Computed values

Calculations on the W 4f core level of B19 WIr (Pmma) (reference: tungsten, in space group 229) with DFT-r2SCAN yield a binding energy from the Fermi level of 31.01 eV, a binding energy shift of -0.39 eV, an initial state part of the shift of -0.20 eV and a screening part of the shift of -0.19 eV. With DFT-HSE06, we obtain for O 1s in MoY$_{2}$O$_{6}$ (C2/c, monoclinic) a binding energy from the valence band top of 527.12 eV.